DFT results

Compound & System & Functional & Shortest adsorbate–surface O–Cu distance [Å] \\
\hline
Ti(C5Me5)(OMe)3 adsorbed on bare Cu(111) & coverage 0.67 per nm², intact & rev-vdW-DF2 & 2.28 \\